Simulation summary

Q: What does HSE06 ΔSCF on r2SCAN geometries give for the metal atom (of those within 4 Å) whose 1s level changes most at an O vacancy (charge +2) in In-Zn-O in the amorphous phase (In:Zn at. ratio 1:1) (remark: not checked against measurements; a learned potential made the glass; some sites aren't minima in HSE06; some sites include a lasting rearrangement of the glass)?
A: The 1σ width of the In 3d core-level shift (CLS) distribution for the 7 sites where that species is In is 0.32 eV.

Task: estimate the HSE06 ΔSCF on r2SCAN geometries result for a metal with a share of the trapped electrons at an O vacancy holding one H (charge -1; with two electrons trapped on metals) in In-Ga-Zn oxide (amorphous, 1:1:2 metal atomic ratio) (remark: not checked against measurements; a learned potential made the glass; most sites may ionize in a larger cell; most sites include a lasting rearrangement of the glass; most sites are probably less stable than at charge +1).
Answer: 1σ width of the In 3d core-level shift (CLS) distribution for the 14 sites where that species is In 0.29 eV

Q: What does r2SCAN ΔSCF give for a metal with a share of the trapped electrons at interstitial H (charge -1; with two electrons trapped on metals) in amorphous In-Zn oxide (In:Zn = 1:5) (remark: not checked against measurements; a learned potential made the glass; most sites may ionize in a larger cell; some sites include a lasting rearrangement of the glass; most sites are probably less stable than at charge +1)?
A: The 1σ width of the In 3d core-level shift (CLS) distribution for the 5 sites where that species is In is 0.24 eV and the 1σ width of the Zn 2p core-level shift (CLS) distribution for the 10 sites where that species is Zn is 0.27 eV.

Q: What does LAK ΔSCF on r2SCAN geometries give for a metal with a share of the trapped electrons at interstitial H (charge -1; with two electrons trapped on metals) in amorphous InGaZnO4 of low density (5.53 g/cm³) (remark: not checked against measurements; a learned potential made the glass; some sites may ionize in a larger cell; some sites aren't minima in HSE06; most sites include a lasting rearrangement of the glass; most sites are probably less stable than at charge +1)?
A: The 1σ width of the In 3d core-level shift (CLS) distribution for the 38 sites where that species is In is 0.27 eV.